Relaxed structures from a DFT study of Al(CH3CH(CH2)CH3)3 adsorbed on Al/Sc-terminated Al3Sc(111) precovered with 2.5 CH3CH(CH2)CH3 per nm²

They can include metastable forms and reference structures, such as a clean host or a free molecule. Learned potentials proposed many of the starting structures, and made any amorphous part.

A slab (Al85C32H72Sc28), relaxed in rev-vdW-DF2 with the first 56 atoms held:
217
Lattice="15.3199 0 0 -7.66 13.2674 0 0 0 30" pbc="T T F"
Sc 0 0 6
Al 7.66 0 6
Al 2.736 0.948 6
Al 10.396 0.948 6
Sc 5.471 1.895 6
Al 13.131 1.895 6
Al 0.547 2.843 6
Al 8.207 2.843 6
Al 3.283 3.791 6
Sc 10.943 3.791 6
Al -1.641 4.738 6
Al 6.019 4.738 6
Sc 1.094 5.686 6
Al 8.754 5.686 6
Al -3.83 6.634 6
Al 3.83 6.634 6
Al -1.094 7.581 6
Sc 6.566 7.581 6
Al 1.641 8.529 6
Al 9.301 8.529 6
Sc -3.283 9.477 6
Al 4.377 9.477 6
Al -0.547 10.424 6
Al 7.113 10.424 6
Al -5.471 11.372 6
Sc 2.189 11.372 6
Al -2.736 12.32 6
Al 4.924 12.32 6
Al 6.019 0.316 8.364
Al 13.678 0.316 8.364
Al 1.094 1.264 8.364
Sc 8.754 1.264 8.364
Al 3.83 2.211 8.364
Al 11.49 2.211 8.364
Sc -1.094 3.159 8.364
Al 6.566 3.159 8.364
Al 1.641 4.107 8.364
Al 9.301 4.107 8.364
Sc 4.377 5.054 8.364
Al 12.037 5.054 8.364
Al -0.547 6.002 8.364
Al 7.113 6.002 8.364
Al 2.189 6.95 8.364
Sc 9.848 6.95 8.364
Al -2.736 7.897 8.364
Al 4.924 7.897 8.364
Sc 0 8.845 8.364
Al 7.66 8.845 8.364
Al -4.924 9.793 8.364
Al 2.736 9.793 8.364
Al -2.189 10.74 8.364
Sc 5.471 10.74 8.364
Al 0.547 11.688 8.364
Al 8.207 11.688 8.364
Sc -4.377 12.636 8.364
Al 3.283 12.636 8.364
Sc 12.074 0.604 10.746
Al -0.539 1.581 10.724
Al 7.145 1.556 10.732
Al 4.949 3.489 10.734
Al 12.562 3.46 10.74
Al 10.414 5.373 10.747
Al 8.229 7.251 10.73
Sc 3.276 8.243 10.74
Al 6.053 9.139 10.702
Sc 8.781 10.098 10.673
Al 3.816 11.051 10.713
Sc -1.103 12.029 10.696
Al 4.336 0.611 10.752
Al 9.824 2.457 10.828
Sc 2.206 2.557 10.76
Al -0.034 4.403 10.819
Sc 7.681 4.389 10.768
Sc -2.17 6.317 10.778
Al 5.455 6.298 10.777
Al 0.554 7.243 10.764
Al -4.393 8.181 10.831
Al -1.663 9.184 10.777
Al 1.032 10.058 10.828
Al -3.838 11.076 10.785
Al 6.537 11.949 10.785
Al -6 12.949 10.768
Al 1.655 12.927 10.788
Al 2.76 5.38 10.859
Sc 5.474 1.883 13.011
Al 0.44 2.735 13.046
Al 8.783 5.806 13.046
Al 4.533 9.565 12.993
Al 7.169 10.368 13.04
Al 13.095 2.03 13.103
Sc 10.853 3.79 13.132
Sc 6.583 7.591 13.119
Al -1.053 7.753 13.089
Sc 2.185 11.281 13.135
Sc 7.572 13.244 13.088
Al 7.683 0.013 13.237
Al 10.412 0.84 13.172
Al 2.721 0.932 13.211
Al 5.972 4.713 13.173
Sc 1.053 5.629 13.237
Al 11.455 6.618 13.236
Al 3.845 6.671 13.153
Al 9.309 8.54 13.195
Al -0.598 10.49 13.157
Al -5.494 11.456 13.157
Al -2.782 12.379 13.164
Sc -3.343 9.523 13.271
Al 8.174 2.809 13.367
Al 3.341 3.776 13.379
Al -1.704 4.745 13.386
Al 1.636 8.476 13.356
Al 4.898 12.291 13.377
C 2.285 9.449 15.126
C 6.063 12.579 15.133
H 7.175 12.757 15.123
C 9.123 3.412 15.165
H 10.178 3.794 15.222
C 2.442 4.107 15.224
C -0.841 5.399 15.196
H 0.108 5.997 15.223
H 3.367 9.226 15.202
H -2.997 10.53 15.205
H 1.647 3.345 15.312
H 1.939 5.099 15.342
H 6.159 8.493 15.333
H 2.2 10.552 15.315
H 7.43 7.178 15.41
H 8.529 4.299 15.467
H -1.584 6.183 15.455
H 6.026 11.54 15.515
H 12.909 1.219 15.787
H 6.97 1.684 15.796
H 4.712 2.447 15.763
H -0.458 9.111 15.777
H 8.05 10.229 15.83
H 9.452 1.411 15.941
H 12.624 3.423 15.898
H 5.122 5.009 15.891
Al 10.225 8.694 15.872
H -0.224 3.486 16.019
C 6.705 7.783 15.996
C -3.447 9.902 16.023
H -3.997 12.727 15.97
H 11.294 6.364 16.077
H 1.551 7.677 16.126
H 3.433 12.779 16.068
C 13.152 0.235 16.233
H -5.487 11.793 16.208
C 8.995 2.357 16.292
C 1.621 8.761 16.349
H -2.628 9.229 16.328
C -0.787 4.379 16.351
H 5.961 7.094 16.419
H 3.218 1.773 16.457
C 3.318 3.952 16.495
C 3.965 2.573 16.569
H 3.87 6.06 16.593
H 9.618 6.292 16.572
C 0.221 9.283 16.627
C 8.506 9.524 16.553
C 7.536 2.085 16.653
C -2.19 3.922 16.741
C 4.343 5.066 16.669
C 10.547 6.882 16.712
C -4.556 12.114 16.697
H 0.245 10.37 16.814
C 4.21 12.925 16.837
H -0.221 0.961 16.916
H -1.783 11.955 16.947
H 7.041 3.015 16.98
H 12.513 4.781 17.041
C 7.427 8.573 17.091
C -3.696 10.937 17.159
C 14.208 0.455 17.325
H 10.819 2.959 17.343
H 0.913 5.368 17.33
H 5.83 10.039 17.339
H 4.41 11.947 17.306
H 2.62 4.015 17.353
H 3.513 8.495 17.412
H 8.841 10.159 17.398
H 7.463 1.352 17.472
H 4.488 2.428 17.528
C 9.749 2.817 17.546
H -0.212 8.795 17.515
H -4.823 12.762 17.547
H 11.462 0.328 17.609
H 13.166 3.217 17.585
C -0.081 4.968 17.581
C 2.51 8.913 17.588
H 4.837 4.995 17.652
H -2.251 7.254 17.664
H 7.912 7.826 17.74
C -2.381 11.47 17.739
H 6.872 12.756 17.746
H 9.344 3.778 17.908
C 6.393 9.313 17.95
H 2.63 9.977 17.853
H -0.673 5.791 18.007
H -4.235 10.428 17.983
H 13.812 1.068 18.15
C 11.005 6.739 18.183
H -1.774 10.665 18.177
H 9.649 2.08 18.358
H 0.048 4.204 18.365
H 11.179 5.66 18.376
H 5.667 8.618 18.404
C -2.992 7.46 18.453
H 2.069 8.394 18.455
H -3.138 8.55 18.493
H -2.572 12.221 18.524
H 6.885 9.87 18.762
H 9.023 6.614 19.103
H 9.719 8.256 19.092
C 9.959 7.185 19.206
H -2.559 7.149 19.418
H 10.33 7.035 20.232

A slab (Al85C32H72Sc28), relaxed in rev-vdW-DF2 with the first 56 atoms held:
217
Lattice="15.3199 0 0 -7.66 13.2674 0 0 0 30" pbc="T T F"
Sc 0 0 6
Al 7.66 0 6
Al 2.736 0.948 6
Al 10.396 0.948 6
Sc 5.471 1.895 6
Al 13.131 1.895 6
Al 0.547 2.843 6
Al 8.207 2.843 6
Al 3.283 3.791 6
Sc 10.943 3.791 6
Al -1.641 4.738 6
Al 6.019 4.738 6
Sc 1.094 5.686 6
Al 8.754 5.686 6
Al -3.83 6.634 6
Al 3.83 6.634 6
Al -1.094 7.581 6
Sc 6.566 7.581 6
Al 1.641 8.529 6
Al 9.301 8.529 6
Sc -3.283 9.477 6
Al 4.377 9.477 6
Al -0.547 10.424 6
Al 7.113 10.424 6
Al -5.471 11.372 6
Sc 2.189 11.372 6
Al -2.736 12.32 6
Al 4.924 12.32 6
Al 6.019 0.316 8.364
Al 13.678 0.316 8.364
Al 1.094 1.264 8.364
Sc 8.754 1.264 8.364
Al 3.83 2.211 8.364
Al 11.49 2.211 8.364
Sc -1.094 3.159 8.364
Al 6.566 3.159 8.364
Al 1.641 4.107 8.364
Al 9.301 4.107 8.364
Sc 4.377 5.054 8.364
Al 12.037 5.054 8.364
Al -0.547 6.002 8.364
Al 7.113 6.002 8.364
Al 2.189 6.95 8.364
Sc 9.848 6.95 8.364
Al -2.736 7.897 8.364
Al 4.924 7.897 8.364
Sc 0 8.845 8.364
Al 7.66 8.845 8.364
Al -4.924 9.793 8.364
Al 2.736 9.793 8.364
Al -2.189 10.74 8.364
Sc 5.471 10.74 8.364
Al 0.547 11.688 8.364
Al 8.207 11.688 8.364
Sc -4.377 12.636 8.364
Al 3.283 12.636 8.364
Al 4.362 0.631 10.701
Sc 12.01 0.638 10.69
Al 7.133 1.558 10.73
Al 4.909 3.498 10.736
Al -0.002 4.418 10.728
Sc 7.669 4.41 10.716
Sc 3.329 8.204 10.735
Al 1.113 10.096 10.732
Sc 8.765 10.08 10.748
Al 3.859 11.079 10.739
Al -6.034 12.944 10.726
Al 1.626 12.969 10.746
Al -0.58 1.636 10.805
Sc 2.17 2.52 10.791
Al 9.815 2.503 10.804
Al 12.566 3.466 10.761
Al 2.725 5.355 10.759
Al 10.403 5.384 10.788
Sc -2.14 6.306 10.77
Al 5.437 6.268 10.802
Al 8.201 7.235 10.768
Al 0.555 7.328 10.804
Al -4.376 8.189 10.845
Al -1.659 9.158 10.761
Al 6.033 9.194 10.751
Al -3.838 11.095 10.822
Sc -1.102 11.982 10.773
Al 6.54 11.998 10.784
Sc 5.477 1.901 13.006
Sc 0.004 0.093 13.115
Al 7.647 0.07 13.136
Al 2.866 0.863 13.068
Al 13.045 1.905 13.126
Al -1.605 4.574 13.101
Al 6.02 4.677 13.118
Sc 1.044 5.718 13.09
Al -3.825 6.628 13.127
Sc 6.467 7.594 13.108
Al 1.726 8.574 13.108
Al 4.41 9.647 13.069
Al -0.444 10.274 13.052
Sc 2.192 11.417 13.1
Al -5.55 11.485 13.055
Al 10.363 0.97 13.227
Al 8.198 2.828 13.246
Sc 10.901 3.792 13.206
Al 3.285 3.865 13.232
Al 8.721 5.761 13.198
Sc -3.322 9.529 13.226
Al 7.069 10.461 13.201
Al 4.951 12.355 13.209
Al 3.788 6.614 13.343
Al 0.584 2.865 13.437
Al -1.129 7.594 13.414
Al 9.223 8.547 13.389
Al -2.712 12.366 13.36
H -0.352 0.69 15.127
C 0.36 1.564 15.149
C 4.857 7.102 15.127
H 11.618 4.305 15.239
H 0.729 6.247 15.154
C -0.168 6.924 15.18
H 5.851 7.617 15.191
H -2.433 10.214 15.168
C -2.747 11.289 15.163
H 1.33 11.911 15.16
C 10.111 8.75 15.266
H -4.107 8.912 15.292
H 5.059 6.099 15.54
H 3.117 8.377 15.499
H 2.326 0.718 15.575
H 7.093 4.225 15.589
H 10.033 7.695 15.601
H 0.268 7.873 15.554
H -3.773 11.32 15.567
H 3.018 11.328 15.578
H -0.953 12.445 15.64
H -0.29 2.3 15.657
Al 9.726 2.314 15.771
H -1.736 5.574 15.817
H 7.404 9.361 15.777
H 11.468 0.272 15.961
C 10.887 3.977 16.028
H -5.831 10.702 15.975
C 2.013 11.575 15.976
C 1.504 1.216 16.129
H 5.156 2.803 16.134
H 2.426 3.203 16.061
H 10.174 4.818 16.092
C 3.901 7.858 16.093
H -2.545 7.97 16.082
H 4.675 0.561 16.158
H 7.3 1.67 16.179
C -1.808 11.992 16.184
H -1.719 3.417 16.326
C -1.095 6.353 16.275
H 5.074 9.696 16.26
C 9.492 9.657 16.346
H 1.578 10.652 16.386
C 10.586 0.629 16.528
H 2.703 6.062 16.453
C 7.901 2.492 16.615
C 7.053 3.778 16.608
C 8.053 9.265 16.662
H -0.662 10.211 16.71
H -7.022 12.563 16.717
C 2.074 2.464 16.8
H 12.708 2.018 16.942
C 5.583 3.471 16.901
H 4.963 4.382 16.922
C -1.99 7.436 16.866
C 4.619 8.931 16.911
C -2.564 13.117 16.887
H 0.363 4.898 17.016
C 3.196 6.868 17.02
H 8.004 8.217 17.005
C 2.112 12.688 17.023
C 1.004 0.223 17.186
C 12.979 3.059 17.162
C -1.225 11.015 17.208
C 11.759 3.967 17.316
H 8.581 5.175 17.334
H 1.08 13.012 17.26
H 11.017 1.103 17.43
H 1.301 2.947 17.421
H 12.15 4.993 17.443
C -0.275 5.709 17.397
H -1.382 8.172 17.415
H 2.921 2.209 17.453
H 5.418 8.483 17.523
H -3.952 9.876 17.459
H 7.631 9.903 17.455
H -3.402 12.702 17.473
H 5.753 0.408 17.569
C 7.56 4.848 17.577
H 6.909 5.737 17.55
H -2.725 7.017 17.571
H 2.434 7.376 17.63
H 3.915 9.437 17.589
C -5.001 9.604 17.637
H 8.064 2.187 17.673
H 3.922 6.4 17.706
H 0.171 0.661 17.763
H -2.021 10.55 17.81
H 5.478 2.967 17.877
H 0.378 6.463 17.866
H -0.544 11.535 17.9
H -5.854 13.225 17.894
H -1.719 3.064 18.072
H 10.305 8.584 18.057
H 3.762 11.804 18.141
H -0.927 5.297 18.182
C 2.718 12.114 18.313
H -5.41 10.289 18.398
H 10.492 2.681 18.587
C 10.968 3.673 18.596
H 7.565 4.465 18.612
H 2.154 11.239 18.677
H 10.174 4.417 18.751
H 2.722 12.872 19.111
H 11.638 3.709 19.47

A slab (Al85C32H72Sc28), relaxed in rev-vdW-DF2 with the first 56 atoms held:
217
Lattice="15.3199 0 0 -7.66 13.2674 0 0 0 30" pbc="T T F"
Sc 0 0 6
Al 7.66 0 6
Al 2.736 0.948 6
Al 10.396 0.948 6
Sc 5.471 1.895 6
Al 13.131 1.895 6
Al 0.547 2.843 6
Al 8.207 2.843 6
Al 3.283 3.791 6
Sc 10.943 3.791 6
Al -1.641 4.738 6
Al 6.019 4.738 6
Sc 1.094 5.686 6
Al 8.754 5.686 6
Al -3.83 6.634 6
Al 3.83 6.634 6
Al -1.094 7.581 6
Sc 6.566 7.581 6
Al 1.641 8.529 6
Al 9.301 8.529 6
Sc -3.283 9.477 6
Al 4.377 9.477 6
Al -0.547 10.424 6
Al 7.113 10.424 6
Al -5.471 11.372 6
Sc 2.189 11.372 6
Al -2.736 12.32 6
Al 4.924 12.32 6
Al 6.019 0.316 8.364
Al 13.678 0.316 8.364
Al 1.094 1.264 8.364
Sc 8.754 1.264 8.364
Al 3.83 2.211 8.364
Al 11.49 2.211 8.364
Sc -1.094 3.159 8.364
Al 6.566 3.159 8.364
Al 1.641 4.107 8.364
Al 9.301 4.107 8.364
Sc 4.377 5.054 8.364
Al 12.037 5.054 8.364
Al -0.547 6.002 8.364
Al 7.113 6.002 8.364
Al 2.189 6.95 8.364
Sc 9.848 6.95 8.364
Al -2.736 7.897 8.364
Al 4.924 7.897 8.364
Sc 0 8.845 8.364
Al 7.66 8.845 8.364
Al -4.924 9.793 8.364
Al 2.736 9.793 8.364
Al -2.189 10.74 8.364
Sc 5.471 10.74 8.364
Al 0.547 11.688 8.364
Al 8.207 11.688 8.364
Sc -4.377 12.636 8.364
Al 3.283 12.636 8.364
Al 4.352 0.614 10.746
Sc 12.05 0.596 10.742
Al -0.553 1.577 10.718
Al 7.15 1.556 10.731
Al 4.95 3.488 10.731
Al 10.413 5.375 10.745
Al 8.226 7.265 10.732
Sc 3.265 8.223 10.71
Al 6.048 9.148 10.709
Sc 8.765 10.111 10.714
Sc -1.102 12.023 10.693
Al 6.572 11.972 10.728
Sc 2.211 2.547 10.757
Al 9.822 2.481 10.787
Al 12.575 3.445 10.759
Al -0.027 4.401 10.809
Sc 7.678 4.401 10.761
Sc -2.173 6.308 10.78
Al 5.457 6.298 10.775
Al 0.55 7.237 10.764
Al -4.397 8.186 10.835
Al -1.653 9.178 10.781
Al -3.833 11.068 10.786
Al 3.841 11.052 10.791
Al -5.961 12.948 10.755
Al 1.637 12.913 10.785
Al 2.765 5.37 10.857
Al 1.056 10.072 10.863
Sc 15.313 0 13.021
Al 10.336 0.946 13.049
Sc 5.483 1.884 13.007
Al 0.441 2.746 13.021
Al 8.789 5.812 13.041
Al 4.522 9.465 12.951
Sc 10.853 3.785 13.129
Al 3.856 6.661 13.14
Sc 6.6 7.601 13.126
Al -1.05 7.727 13.085
Al 7.107 10.475 13.137
Al 7.682 0.014 13.241
Al 2.747 0.933 13.221
Al 13.106 1.932 13.152
Al 5.971 4.719 13.162
Sc 1.055 5.614 13.235
Al 11.456 6.619 13.237
Al 9.313 8.565 13.206
Al -0.579 10.48 13.152
Sc 2.225 11.32 13.247
Al -5.464 11.458 13.191
Al -2.759 12.372 13.171
Al 1.636 8.47 13.329
Sc -3.323 9.514 13.272
Al 4.972 12.31 13.328
Al 8.169 2.83 13.358
Al 3.351 3.771 13.375
Al -1.704 4.699 13.374
C 9.1 3.433 15.162
H 10.158 3.808 15.223
C 2.453 4.122 15.217
C -0.87 5.301 15.208
H 0.072 5.906 15.248
C 2.197 9.343 15.151
H 3.301 9.327 15.229
H -2.911 10.452 15.221
C 4.163 12.126 15.237
H 1.643 3.376 15.309
H 1.973 5.126 15.332
H 6.204 8.505 15.328
H 3.053 12.089 15.341
H 7.465 7.178 15.411
H 1.881 10.388 15.388
H 14.32 0.26 15.493
H 8.511 4.326 15.46
H -1.623 6.067 15.49
H 4.523 11.147 15.61
H 11.97 0.938 15.836
H 6.946 1.693 15.76
H 4.651 2.374 15.774
H 12.657 3.213 15.845
H -0.451 8.553 15.785
H 8.115 10.234 15.848
H 9.428 1.438 15.949
H 5.174 4.931 15.879
Al 10.266 8.66 15.875
H -0.205 3.379 15.969
C 6.742 7.789 15.993
C -3.38 9.831 16.033
H -3.838 12.671 16.004
H 11.302 6.311 16.051
H 1.759 7.422 16.055
C 4.619 13.217 16.232
C 8.958 2.382 16.289
C -0.797 4.242 16.328
C 1.665 8.492 16.334
H -2.58 9.131 16.328
H -5.358 11.788 16.25
H 5.989 7.107 16.412
C 6.138 13.234 16.426
H 3.136 1.777 16.486
C 3.326 3.95 16.489
H 9.621 6.254 16.529
C 7.494 2.101 16.625
C 3.917 2.546 16.582
H 3.958 6.036 16.562
C 0.204 8.789 16.64
C 8.559 9.512 16.563
C 13.137 3.722 16.698
C 4.393 5.027 16.652
C 10.556 6.828 16.689
C -4.411 12.071 16.733
H 6.516 12.244 16.729
H 6.988 3.028 16.942
H 0.074 9.86 16.865
H 12.483 4.552 17.008
H -1.64 11.806 16.97
C 7.464 8.574 17.092
H 14.092 0.698 17.195
C -3.591 10.862 17.18
H 2.633 4.052 17.347
H 0.855 5.271 17.348
H 5.867 10.044 17.32
H 7.411 1.369 17.445
H 10.754 3.004 17.378
H 3.582 8.47 17.384
H 8.905 10.133 17.415
H 4.437 2.395 17.541
H 13.196 3.004 17.532
H -0.144 8.212 17.511
H 2.832 13.02 17.48
C 9.681 2.856 17.556
C -0.115 4.807 17.582
H 4.88 4.949 17.639
C 2.528 8.717 17.58
H -4.646 12.724 17.589
C 3.928 13.01 17.588
H -2.245 7.136 17.675
H 7.935 7.823 17.747
C -2.255 11.341 17.761
H 9.26 3.817 17.899
C 6.428 9.324 17.94
H 2.484 9.772 17.898
H -4.145 10.364 18.001
H 4.217 12.039 18.022
H -0.747 5.577 18.05
C 11.001 6.644 18.16
H -1.681 10.509 18.194
H 11.866 0.532 18.305
H 0.057 4.015 18.329
H 11.166 5.559 18.326
H 9.567 2.126 18.373
H 2.179 8.094 18.42
H 5.701 8.634 18.4
C -2.992 7.346 18.456
H -3.126 8.438 18.503
H -2.415 12.094 18.55
H 6.918 9.89 18.748
H 9.008 6.518 19.055
H 9.727 8.15 19.102
C 9.95 7.073 19.185
H -2.577 7.021 19.424
H 10.309 6.886 20.21

A slab (Al85C32H72Sc28), relaxed in rev-vdW-DF2 with the first 56 atoms held:
217
Lattice="15.3199 0 0 -7.66 13.2674 0 0 0 30" pbc="T T F"
Sc 0 0 6
Al 7.66 0 6
Al 2.736 0.948 6
Al 10.396 0.948 6
Sc 5.471 1.895 6
Al 13.131 1.895 6
Al 0.547 2.843 6
Al 8.207 2.843 6
Al 3.283 3.791 6
Sc 10.943 3.791 6
Al -1.641 4.738 6
Al 6.019 4.738 6
Sc 1.094 5.686 6
Al 8.754 5.686 6
Al -3.83 6.634 6
Al 3.83 6.634 6
Al -1.094 7.581 6
Sc 6.566 7.581 6
Al 1.641 8.529 6
Al 9.301 8.529 6
Sc -3.283 9.477 6
Al 4.377 9.477 6
Al -0.547 10.424 6
Al 7.113 10.424 6
Al -5.471 11.372 6
Sc 2.189 11.372 6
Al -2.736 12.32 6
Al 4.924 12.32 6
Al 6.019 0.316 8.364
Al 13.678 0.316 8.364
Al 1.094 1.264 8.364
Sc 8.754 1.264 8.364
Al 3.83 2.211 8.364
Al 11.49 2.211 8.364
Sc -1.094 3.159 8.364
Al 6.566 3.159 8.364
Al 1.641 4.107 8.364
Al 9.301 4.107 8.364
Sc 4.377 5.054 8.364
Al 12.037 5.054 8.364
Al -0.547 6.002 8.364
Al 7.113 6.002 8.364
Al 2.189 6.95 8.364
Sc 9.848 6.95 8.364
Al -2.736 7.897 8.364
Al 4.924 7.897 8.364
Sc 0 8.845 8.364
Al 7.66 8.845 8.364
Al -4.924 9.793 8.364
Al 2.736 9.793 8.364
Al -2.189 10.74 8.364
Sc 5.471 10.74 8.364
Al 0.547 11.688 8.364
Al 8.207 11.688 8.364
Sc -4.377 12.636 8.364
Al 3.283 12.636 8.364
Al -0.525 1.581 10.739
Al 12.582 3.456 10.713
Sc 7.677 4.416 10.719
Al 2.711 5.367 10.738
Sc -2.156 6.292 10.748
Al 6.047 9.15 10.738
Sc 8.793 10.08 10.746
Al -3.809 11.052 10.725
Al 3.822 11.057 10.708
Sc -1.076 11.997 10.688
Al -6.05 12.938 10.7
Al 4.344 0.579 10.808
Sc 12.058 0.623 10.79
Al 7.13 1.565 10.788
Sc 2.229 2.516 10.757
Al 9.814 2.488 10.768
Al 4.942 3.479 10.757
Al -0.033 4.366 10.824
Al 10.405 5.374 10.751
Al 5.42 6.263 10.822
Al 8.205 7.233 10.759
Al 0.561 7.283 10.758
Al -4.404 8.154 10.801
Sc 3.304 8.219 10.786
Al -1.629 9.152 10.755
Al 1.055 10.071 10.775
Al 6.522 11.941 10.815
Al 1.638 12.979 10.763
Sc 10.906 3.788 13.041
Sc 2.159 11.395 13.037
Al -5.473 11.553 13.026
Sc 15.237 0 13.096
Sc 5.383 1.868 13.116
Al 13.159 2.071 13.094
Al 3.284 3.979 13.11
Sc 1.001 5.712 13.126
Al 11.482 6.561 13.134
Sc 6.488 7.562 13.113
Al -1.115 7.735 13.114
Sc -3.374 9.477 13.081
Al 4.42 9.672 13.068
Al 7.146 10.321 13.131
Al -2.711 12.244 13.116
Al 10.328 0.946 13.242
Al 0.565 2.762 13.15
Al 6.032 4.652 13.177
Al 8.74 5.727 13.25
Al 1.573 8.542 13.236
Al 7.63 0.017 13.262
Al 8.176 2.811 13.273
Al -0.57 10.436 13.296
Al 2.671 0.96 13.361
Al -1.697 4.745 13.384
Al 3.748 6.697 13.401
Al 9.259 8.501 13.386
Al 4.863 12.356 13.389
C -5.016 9.223 15.099
H -4.022 9.753 15.079
C 5.997 12.713 15.146
C 3.721 1.339 15.152
H 4.783 1.702 15.193
C -0.628 5.133 15.174
H 0.385 5.618 15.21
C 4.868 7.119 15.159
H 5.985 7.247 15.174
H 7.002 13.215 15.159
H -5.688 10.048 15.416
H 4.007 9.088 15.54
H 6.206 11.699 15.537
H -4.008 12.462 15.525
H 3.159 2.191 15.579
H -0.444 4.119 15.576
H 4.763 6.124 15.63
H 12.261 1.029 15.709
H -2 6.752 15.67
H 10.746 7.237 15.87
H 12.09 4.571 15.986
C 3.625 0.131 16.121
H 2.265 7.34 16.05
C 4.278 8.179 16.12
H 3.477 12.066 16.072
H 1.444 0.188 16.184
C 12.812 0.201 16.203
H 7.661 1.973 16.244
C -1.503 5.907 16.192
H 8.297 7.601 16.173
C 10.393 8.212 16.264
H 9.95 3.058 16.375
H 5.766 0.012 16.529
H 7.892 4.45 16.578
H 6.185 9.081 16.683
H 8.959 0.871 16.752
H 14.419 1.545 16.82
C -2.591 5.004 16.776
C 3.005 7.672 16.796
C 4.129 12.522 16.836
C 2.298 0.15 16.88
H 5.199 3.299 16.908
H 0.072 7.237 16.913
C 9.021 8.003 16.901
H -2.915 8.827 16.863
C 8.387 1.766 17.048
H 3.692 4.244 17.039
C 4.814 0.07 17.083
C 5.313 8.608 17.164
C 13.717 0.825 17.272
C 9.311 2.962 17.281
H -2.14 4.167 17.336
C -0.645 6.503 17.313
C -3.914 8.693 17.31
H 8.625 8.961 17.281
H 5.254 4.998 17.424
H 9.267 5.118 17.448
H 2.539 8.464 17.404
H 4.645 11.706 17.369
H 2.235 1.034 17.537
C 4.673 4.057 17.508
C 8.54 4.284 17.467
H 12.078 5.565 17.465
H 3.226 6.819 17.458
H -5.475 12.518 17.506
H 3.486 13.047 17.558
H 4.847 0.962 17.729
H 9.076 7.301 17.745
H 5.675 7.738 17.739
H -4.227 9.664 17.732
H -2.912 12.451 17.734
H 14.311 0.047 17.78
H -0.072 5.711 17.825
H 4.882 9.327 17.879
H 13.128 1.357 18.036
H 7.819 1.516 17.958
H -1.269 7.012 18.065
H -3.824 7.976 18.141
H 10.845 1.796 18.322
C 10.238 2.702 18.47
H 10.925 3.544 18.644
H 3.877 2.766 19.025
C 4.551 3.645 18.977
Al 7.383 4.537 19.071
H 6.209 2.259 19.153
H 9.648 2.55 19.394
H 2.889 5.001 19.394
C 5.934 3.254 19.544
H 7.614 7.082 19.607
H 4.489 5.69 19.747
C 3.891 4.764 19.786
H 10.27 5.578 19.776
H 10.097 7.332 20.02
C 7.553 6.161 20.215
C 10.074 6.357 20.531
H 5.865 3.14 20.642
H 3.784 4.482 20.844
H 6.607 6.237 20.783
C 8.727 6.131 21.22
H 8.94 3.96 21.341
H 10.903 6.336 21.256
C 8.736 4.819 22.009
H 8.592 6.953 21.951
H 7.768 4.636 22.5
H 9.519 4.812 22.784
